DFT results

Q: What does r²SCAN give for an O atom (neighbours Ga at 1.81 Å (which has 3 O), Zn at 1.91 Å (4 O), In at 2.08 Å (5 O); 3.01 Å from the defect) at an O vacancy (charge +1; the missing O was bonded to 1 In and 2 Ga; nearest metals In at 1.8 Å, Ga at 1.8 Å, Ga at 2.8 Å, Ga at 3.2 Å and Zn at 3.6 Å) in amorphous InGaZnO4 of low density (4.75 g/cm³) (remark: not checked against measurements; a learned potential made the glass; this form is never the stable one in HSE06)?
A: The ¹⁷O isotropic hyperfine coupling constant is -39.1 MHz, the principal ¹⁷O hyperfine coupling constant of smallest magnitude is -28.9 MHz, the principal ¹⁷O hyperfine coupling constant of intermediate magnitude is -29.1 MHz and the principal ¹⁷O hyperfine coupling constant of largest magnitude is -59.4 MHz.